Q: What does DFT-PBEsol give for Mg2Ti3 (space group R-3m)?
A: The volume per atom is 18 Å³ per atom.

Q: What does DFT (LDA) give for InMg7 (space group Fm-3m) (remark: without LO-TO splitting)?
A: The highest-frequency Γ mode without LO–TO splitting is 250 cm^-1.

Q: What does DFT-PBEsol give for Hg3Cd3Se2Te4 (space group Cm)?
A: The enthalpy of formation is -0.3 eV atom⁻¹.

Task: estimate the SevenNet-0 (machine-learned potential) result for VFeCoGa (space group F-43m) (+0.8% biaxial strain in the (001) plane) (remark: without LO-TO splitting).
Answer: highest-frequency Γ mode without LO–TO splitting 203 cm^-1